Computed values

crystal; symmetry; functional; atomic volume [A^3/atom]
Li2IBr·2H2O; Pmm2; r2SCAN+rVV10; 13.8